Calculated properties

| compound | space group | functional | mean V–neighbor distance (15 nearest neighbors) [Å] | mean Ta–neighbor distance (15 nearest neighbors) [Å] |
|---|---|---|---|---|
| TaV3Fe4P4 | Pm, #6 | r²SCAN | 2.721 | 2.749 |